DFT results

| Compound | Space group | Case | Theory | Remark | Average nearest-neighbor outward relaxation at the defect site [Å] | Maximum host-atom displacement Δr_max [Å] |
|---|---|---|---|---|---|---|
| La3Rh2In3 | #2 | neutral rhodium vacancy, periodic cell with 32 atoms | DFT (r2SCAN) | - | -0.027 | 0.154 |
| PtPd4Cu3 | Pmma | neutral Pt-on-Cu antisite (site 1 of 3), 32-atom cell | DFT (r2SCAN) | - | 0.024 | 0.049 |
| Hf5NbAl2C4 | #156 | neutral aluminum vacancy (next to 6 Al, 3 Hf and 3 Nb), periodic cell with 36 atoms | DFT (PBEsol) | - | -0.006 | 0.070 |
| TiMnTe4 | P-3m1 | neutral Ti-on-Te antisite (next to 3 Mn), 24-atom cell | r2SCAN+rVV10 | doubtful | 0.282 | 0.383 |